Within PET-MAD-S 1.6+D3(BJ) (machine-learned potential), Ga4Al3As7 (R3m) (ordered R3m structure with 43% unlike-atom pairs) is found to have an energy difference ΔE with respect to the R3m arrangement having 14% dissimilar-atom pairs of 1.018 meV/atom. Zn7S4Se3 (R3m) (ordered R3m structure with 29% unlike-atom pairs) was studied in r2SCAN+D4 (remark: doubtful: it includes the strain energy of another functional's geometry), where its energy difference ΔE with respect to the R3m arrangement having 14% dissimilar-atom pairs equals 0.059 meV/atom.